Computed values

SevenNet-l3i5 (machine-learned potential) run on C2 Ge1 Si4 Sn1 (Pm, monoclinic), Pm site ordering, fraction of unlike pairs = 57% (remark: doubtful: it relaxed to a cell whose proportions differ from the given one's by over 8%) finished: energy relative to the Pm order with 71% unlike pairs = 71.15 meV/atom